## InSbTe3 (P2/m)
PET-MAD-S 1.6 (machine-learned potential) results
remark: doubtful: it includes the strain energy of another functional's geometry
alloy formation enthalpy from the R-3m parent compounds In$_2$Te$_3$ and Sb$_2$Te$_3$: -6.015 meV atom⁻¹